First-principles data

MgCd6Se3Te4 (R3m), Bi substituting for Cd (site 5 of 6), 1 in 18 | BEEF-vdW (remark: doubtful: the moment doesn't fit the electron count, so bands are partly filled on this k-mesh) | net spin moment of the cell: 0.778 μB | largest spin moment on one atom: 0.266 μB
(10$\bar{1}$0) Al$_2$InC surface (P6$_3$/mmc), 8.1 Å thick film | HISS | calculated band gap: 0.00 eV
Ba5Sr2 (R-3m), (11-20) surface, 6.8 Å film | DFT (r2SCAN) | calculated band gap: 0.00 eV
SnPtMg (P$\bar{6}$2m), Al$_{Pt}$ (next to 3 Mg and 6 Sn), site fraction 1/9 | hybrid DFT (HSE06) | density of states within about 0.4 eV of the Fermi level: 0.275 states/eV per atom
(110) IrCaB surface (C2/m), 10.9 Å thick film | DFT (r2SCAN) | surface energy: 1.21 J/m2
Cu2HfSSe2 (P-1), neutral S vacancy, 24-atom cell, from the pure elements | vdW-DF3-opt1 (remark: doubtful: it includes the strain energy of another functional's geometry) | defect formation energy: 4.12 eV
Pt$_4$ScCa$_2$Si$_3$ (C222) | DFT (r2SCAN) | density of states within about 0.4 eV of the Fermi level: 0.510 states/eV per atom
Zn$_3$Cu$_2$Hf$_3$ (P$\bar{6}$2m), Ag$_{Cu}$, site fraction 1/6 | DFT (PBEsol) | substitution energy: 0.70 eV